Computed values

Calculations on a (100)-oriented Li<sub>5</sub>CuO<sub>4</sub> surface (C2/m) (8.9 Å film) with DFT (PBEsol) yield an IP of 5.51 eV.

Calculations on a (010)-oriented ordered In<sub>0.5</sub>Ga<sub>0.5</sub>P surface (Cm) (4.0 Å film) with DFT (PBEsol) yield an IP of 5.48 eV.